Pnma Ca3AsN(100) on Fd-3m Si(110) by r2SCAN+rVV10 => work of separation 1.61 J/m², shortest distance across 1.68 Å, interface dipole -2.95 eV
FePt(101) grown on hexagonal MoS₂(0001) by r2SCAN+rVV10 (remark: this method failed a lab check: work of separation) => work of separation 1.22 J/m²
MoSe₂/ZrSeS bilayer by r2SCAN+rVV10 with HSE06 band edges (remark: this method failed a lab check: barrier for holes) => hole barrier from the lower sheet into the upper -0.598 eV
Bi₄Se₃(0001) grown on ilmenite-type CaSnO₃(0001) by r2SCAN+rVV10 => shortest distance across 3.08 Å, interface dipole 0.935 eV
PtSn(101̄1)/ZnTe(100) stack by r2SCAN+rVV10 with HSE06 band edges (remark: this method failed a lab check: a barrier's change between two metals on one substrate) => electron barrier 1.07 eV, hole barrier 0.962 eV
Mg₂Si(111) grown on YOF(0001) by r2SCAN+rVV10 => work of separation 0.436 J/m², shortest distance across 2.13 Å, interface dipole 1.13 eV
P63/mmc Hf(0001) on P-43m Cu3VS4(110) by r2SCAN+rVV10 (remark: this method failed a lab check: work of separation) => work of separation 2.77 J/m²
Si(111) grown on RhF₃(0001) by r2SCAN+rVV10 => work of separation 3.95 J/m², shortest distance across 1.65 Å, interface dipole -1.53 eV